Simulation summary

## ZrCp(NMe2)3 adsorbed on θ-TaN(0001), with a full layer of NH in the places of the next N, molecular adsorption, coverage 1.12 nm⁻²
r2SCAN+rVV10 results
remark: an idealized termination
net Bader charge on the adsorbate: 0.01 e
work function change on adsorption: -0.01 eV

## SiCl$_2$CH$_2$CHCH$_2$ adsorbed on the NiSi (010) facet terminated by nickel and silicon (b axis shortest, c axis longest)
optB88-vdW//rev-vdW-DF2 results
remark: the same calculation in rev-vdW-DF2 missed its lab check
formation energy (against CH4(g), SiH4(g), HCl(g) and H2(g)): -1.44 eV

## formation of HiPr-amd* and CH$_3$O* from iPr-amd* and CH$_3$OH* on the Co(0001) facet, HiPr-amd: N,N'-diisopropylacetamidine, iPr-amd: N,N'-diisopropylacetamidinate
RPBE//rev-vdW-DF2 results
activation barrier from the separately adsorbed reactants: 0.82 eV

## reaction Pt(CH3)(cod)* → Pt(CH3)* + cod* on Si-terminated PtSi(011) (axes b < a < c), cod: 1,5-cyclooctadiene
optB88-vdW//rev-vdW-DF2 results
remark: the same calculation in rev-vdW-DF2 missed its lab check; a much lower path may exist; DFT didn't follow the whole path
activation barrier from the adsorbed reactant: 1.30 eV

## InGaZnO$_4$ with an amorphous structure, Ga atom (bonded to 5 O; to 4 O without the defect; 2.25 Å from the defect) at interstitial H (charge -1; as a hydroxyl; nearest metals Ga at 2.2 Å, Zn at 2.4 Å, Ga at 2.4 Å, In at 2.9 Å and Ga at 3.0 Å)
HSE06 on r2SCAN geometries results
remark: such values missed their lab check; a learned potential made the glass; metals trap two of the electrons, and in HSE06 such forms are almost never as stable as charge +1; includes a lasting rearrangement of the glass
quadrupole coupling C_Q of ⁷¹Ga: 17.6 MHz

## a regular O atom near the interface of amorphous Al2O3 on amorphous InGaZn4O7, 2.6 Å into the amorphous InGaZn4O7 from interface 2, total charge +1, reaction: O-H → H on another O, sought towards the channel's middle
r2SCAN + harmonic transition-state theory results
remark: one path at one site in one model; only H's modes are counted, with one too many at the saddle; no tunnelling; not checked against measurements
kinetic isotope effect on the forward rate, hydrogen over deuterium (at 125 °C): 1.0
kinetic isotope effect on the forward rate, hydrogen over deuterium (at 400 °C): 1.1
kinetic isotope effect on the reverse rate, hydrogen over deuterium (at 125 °C): 1.0
kinetic isotope effect on the reverse rate, hydrogen over deuterium (at 400 °C): 1.1

## wurtzite GaN (P63mc), Li on Ga's site, in its lowest form at each charge
HSE06 hybrid DFT results
remark: not checked against measurements
transition level above the valence band top at a hydrostatic volume change of -1.5% (-1/-2): 1.170 eV
transition level above the valence band top at a hydrostatic volume change of +1.5% (-1/-2): 1.200 eV
transition level above the valence band top at -2% biaxial strain in the (001) plane (-1/-2): 1.027 eV
transition level above the valence band top at +2% biaxial strain in the (001) plane (-1/-2): 1.171 eV
transition level above the valence band top at -1% strain under uniaxial stress along [100] in the most favourable orientation (-1/-2): 1.123 eV
transition level above the valence band top at +1% strain under uniaxial stress along [100] in the most favourable orientation (-1/-2): 1.172 eV

## Fe on Mo's site beside an adatom of H in free-standing monolayer 2H-MoS2
r2SCAN+rVV10 with spin–orbit coupling results
remark: such values missed their lab check
transition level above valence band (0/-1): 1.26 eV
transition level below conduction band (0/-1): 0.47 eV
transition level relative to the vacuum level (0/-1): -4.86 eV
transition level above valence band (-1/-2): 2.56 eV
transition level below conduction band (-1/-2): -0.83 eV
transition level relative to the vacuum level (-1/-2): -3.57 eV